Calculated properties

Within hybrid DFT (HSE06), interstitial hydrogen close to the interface of a HfO₂/SiO₂ bilayer on (001)-oriented Si₀.₇₅Ge₀.₂₅ biaxially strained to the Si lattice constant (in Si₀.₇₅Ge₀.₂₅, 0.4 Å from the lower Si₀.₇₅Ge₀.₂₅(001)/SiO₂ interface (no. 4), bonded to 2 Si for q = +1 and 1 Si for q = -1) (remark: one site in one model; a metastable level; this method missed its lab check; includes rebonding) is found to have an ET,vert(0→+1) − EV(Si₀.₇₅Ge₀.₂₅) of 0.09 eV, an E_relax after vertical transition (0 → +1) of 0.64 eV and a 1D configuration coordinate offset ΔQ, charge states +1/0 of 5.8 amu^½ Å. Within hybrid DFT (HSE06), a vacant Ge site near the interface between a pseudomorphic Si₀.₇₅Ge₀.₂₅ layer and its Si(001) substrate (2.1 Å from interface 1 on the Si₀.₇₅Ge₀.₂₅ side, site with 4 Si neighbors) (remark: one site in one model; one charge is only metastable; a nearby site is lower; a lower state of another sort isn't counted; this method missed its lab check) is found to have an ET,vert(+2→+1) − EV(Si₀.₇₅Ge₀.₂₅) of -0.06 eV, an E_relax after vertical transition (+2 → +1) of 0.13 eV and a 1D configuration coordinate offset ΔQ, charge states +2/+1 of 3.6 amu^½ Å. a Ge vacancy near the interface of SiO2 on relaxed Si0.75Ge0.25(001) (Si₀.₇₅Ge₀.₂₅ side of interface 1, d = 7.9 Å, NN = 1 Ge + 3 Si) was studied in hybrid DFT (HSE06) (remark: one site in one model; one charge is only metastable; not converged with the cell's size; this method missed its lab check; includes rebonding), where its ET,vert(-2→-3) − EV(Si₀.₇₅Ge₀.₂₅) equals 1.67 eV, its E_relax after vertical transition (-2 → -3) equals 0.28 eV, its ET,vert(-3→-2) − EV(Si₀.₇₅Ge₀.₂₅) equals 1.11 eV, its E_relax after vertical transition (-3 → -2) equals 0.27 eV and its 1D configuration coordinate offset ΔQ, charge states -2/-3 equals 7.3 amu^½ Å.